Simulation summary

Calculations on the surface reaction AlH$_{3}$F_ads → AlH$_{3}$_ads + F_ads on single-crystal Ru(0001) with r²SCAN+rVV10//rev-vdW-DF2 (remark: the same calculation in rev-vdW-DF2 missed its lab check) yield a forward barrier E$_{a}$,fwd, referenced to the adsorbed reactant of 2.12 eV.